First-principles data

B1 Ir1 K1 [P4/nmm, #129], wavelength: 633, thickness: 10; PBEsol, for the best-conducting or the mean polarisation; photon energy for an interband contribution of 1 to the imaginary permittivity (light polarized along the best-conducting direction or polarization-averaged) 0.82 eV
Li2 S2 Y1 [P-3m1, #164]; r²SCAN+rVV10, for the best-conducting or the mean polarisation; photon energy for an interband contribution of 1 to the imaginary permittivity (light polarized along the best-conducting direction or polarization-averaged) 0.80 eV; E_pl of the lowest plasmon mode (best-conducting or average polarization) 2.25 eV
Be3Ti2N4 [P-6m2]; r²SCAN+rVV10, for the best-conducting or the mean polarisation; photon energy for an interband contribution of 1 to the imaginary permittivity (light polarized along the best-conducting direction or polarization-averaged) 0.76 eV; E_pl of the lowest plasmon mode (best-conducting or average polarization) 0.72 eV
RbHfS2 [P63/mmc]; r²SCAN+rVV10, for the best-conducting or the mean polarisation; photon energy for an interband contribution of 1 to the imaginary permittivity (light polarized along the best-conducting direction or polarization-averaged) 2.38 eV; E_pl of the lowest plasmon mode (best-conducting or average polarization) 1.84 eV
Ba2 Br1 F2 [P4/nmm, #129]; r²SCAN, for the best-conducting or the mean polarisation; photon energy for an interband contribution of 1 to the imaginary permittivity (light polarized along the best-conducting direction or polarization-averaged) 6.82 eV; E_pl of the lowest plasmon mode (best-conducting or average polarization) 1.03 eV
Ac1 Se2 Y1 [R3m, #160]; r²SCAN, for the best-conducting or the mean polarisation; photon energy for an interband contribution of 1 to the imaginary permittivity (light polarized along the best-conducting direction or polarization-averaged) 0.36 eV; E_pl of the lowest plasmon mode (best-conducting or average polarization) 12.23 eV
Ba1 F1 Sb1 [P4/nmm, #129]; r²SCAN+rVV10, for the best-conducting or the mean polarisation; photon energy for an interband contribution of 1 to the imaginary permittivity (light polarized along the best-conducting direction or polarization-averaged) 0.49 eV
B1 indium monoselenide; r²SCAN, for the best-conducting or the mean polarisation; photon energy for an interband contribution of 1 to the imaginary permittivity (light polarized along the best-conducting direction or polarization-averaged) 2.31 eV; E_pl of the lowest plasmon mode (best-conducting or average polarization) 1.91 eV
Sr2CuO3 [Immm]; r²SCAN, for the best-conducting or the mean polarisation; photon energy for an interband contribution of 1 to the imaginary permittivity (light polarized along the best-conducting direction or polarization-averaged) 2.93 eV; E_pl of the lowest plasmon mode (best-conducting or average polarization) 2.10 eV
BaAgO2 [P4/mmm]; r²SCAN, for the best-conducting or the mean polarisation; photon energy for an interband contribution of 1 to the imaginary permittivity (light polarized along the best-conducting direction or polarization-averaged) 1.44 eV; E_pl of the lowest plasmon mode (best-conducting or average polarization) 2.37 eV
Cl3 Cs2 [P4_2/mnm, #136]; r²SCAN+rVV10, for the best-conducting or the mean polarisation; photon energy for an interband contribution of 1 to the imaginary permittivity (light polarized along the best-conducting direction or polarization-averaged) 6.28 eV
Bi2 O5 Rb2 [P4/mmm, #123]; r²SCAN, for the best-conducting or the mean polarisation; photon energy for an interband contribution of 1 to the imaginary permittivity (light polarized along the best-conducting direction or polarization-averaged) 1.45 eV; E_pl of the lowest plasmon mode (best-conducting or average polarization) 2.20 eV
Cs1 I3 Tl1 [Cmcm, #63]; r²SCAN+rVV10, for the best-conducting or the mean polarisation; photon energy for an interband contribution of 1 to the imaginary permittivity (light polarized along the best-conducting direction or polarization-averaged) 0.93 eV; E_pl of the lowest plasmon mode (best-conducting or average polarization) 0.91 eV
P1 Pd1 Sr1 [P-6m2, #187]; r²SCAN, for the best-conducting or the mean polarisation; photon energy for an interband contribution of 1 to the imaginary permittivity (light polarized along the best-conducting direction or polarization-averaged) 0.70 eV; E_pl of the lowest plasmon mode (best-conducting or average polarization) 3.49 eV
B1 Cl2 Hf1 Zr1 [P3m1, #156]; r²SCAN+rVV10, for the best-conducting or the mean polarisation; photon energy for an interband contribution of 1 to the imaginary permittivity (light polarized along the best-conducting direction or polarization-averaged) 1.18 eV; E_pl of the lowest plasmon mode (best-conducting or average polarization) 20.67 eV
S1 Te1 Ti1 [P3m1, #156]; r²SCAN+D4, for the best-conducting or the mean polarisation; photon energy for an interband contribution of 1 to the imaginary permittivity (light polarized along the best-conducting direction or polarization-averaged) 0.43 eV; E_pl of the lowest plasmon mode (best-conducting or average polarization) 5.86 eV
Ca2ScS3 [P-3m1]; r²SCAN, for the best-conducting or the mean polarisation; photon energy for an interband contribution of 1 to the imaginary permittivity (light polarized along the best-conducting direction or polarization-averaged) 1.00 eV; E_pl of the lowest plasmon mode (best-conducting or average polarization) 1.73 eV
L12 ZrPt3 [Pm-3m]; r²SCAN, for the best-conducting or the mean polarisation; photon energy for an interband contribution of 1 to the imaginary permittivity (light polarized along the best-conducting direction or polarization-averaged) 0.63 eV
Na5Sn [F-43m]; r²SCAN, for the best-conducting or the mean polarisation; photon energy for an interband contribution of 1 to the imaginary permittivity (light polarized along the best-conducting direction or polarization-averaged) 0.37 eV
K1 S3 Y2 [P-3m1, #164]; r²SCAN+rVV10, for the best-conducting or the mean polarisation; photon energy for an interband contribution of 1 to the imaginary permittivity (light polarized along the best-conducting direction or polarization-averaged) 1.42 eV; E_pl of the lowest plasmon mode (best-conducting or average polarization) 1.38 eV
F6 Hg2 In1 Nb1 [R3, #146]; r²SCAN+rVV10, for the best-conducting or the mean polarisation; photon energy for an interband contribution of 1 to the imaginary permittivity (light polarized along the best-conducting direction or polarization-averaged) 0.53 eV; E_pl of the lowest plasmon mode (best-conducting or average polarization) 4.65 eV
ZrCl2F [Cmcm]; r²SCAN, for the best-conducting or the mean polarisation; photon energy for an interband contribution of 1 to the imaginary permittivity (light polarized along the best-conducting direction or polarization-averaged) 0.35 eV; E_pl of the lowest plasmon mode (best-conducting or average polarization) 2.56 eV
B2 Lu2 N1 [R-3m, #166]; r²SCAN, for the best-conducting or the mean polarisation; photon energy for an interband contribution of 1 to the imaginary permittivity (light polarized along the best-conducting direction or polarization-averaged) 0.99 eV; E_pl of the lowest plasmon mode (best-conducting or average polarization) 1.04 eV
cubic NiP2 [Pa-3]; r²SCAN, for the best-conducting or the mean polarisation; photon energy for an interband contribution of 1 to the imaginary permittivity (light polarized along the best-conducting direction or polarization-averaged) 0.51 eV